crystal; symmetry; case; functional; result; measured
SrCu2SiS4; I-42m; -; r2SCAN meta-GGA; "lattice parameter along the a axis 6.214 Å; lattice parameter c 8.174 Å; crystal density 3.904 g/cm3; average nearest-neighbor distance 2.293 Å"; SrCu2SiS4 (phase not stated): density = 3.825 g/cm³ (X-ray density, trigonal)
La4CoBiSb; Amm2; uniaxial strain ∥ [100]: -1.5%; r2SCAN meta-GGA; "lattice parameter along the a axis 4.764 Å; length of lattice vector b 5.218 Å; lattice parameter c 16.96 Å; crystal density 7.445 g/cm3; average nearest-neighbor distance 2.897 Å; minimum first-shell distance around La 2.382 Å"; -
Ru2CoPt4Cu; P4/mmm; (001) biaxial strain, ε = -1.5%; DFT (PBEsol); "lattice parameter along the a axis 3.732 Å; lattice parameter c 7.765 Å; crystal density 16.97 g/cm3; average nearest-neighbor distance 2.639 Å; minimum first-shell distance around Co 2.639 Å; d_max from Co to its first coordination shell 2.677 Å"; -
Sr2IrO4; I4/mmm; P = 15 GPa; r2SCAN meta-GGA; "lattice parameter along the a axis 3.830 Å; lattice parameter c 12.28 Å; crystal density 7.954 g/cm3; average nearest-neighbor distance 2.063 Å; Ir-site bond length averaged over the 6 nearest neighbours 1.953 Å"; Sr2IrO4 (K2MgF4 type, I4/mmm) at ambient pressure: a = 3.89, c = 12.92 Å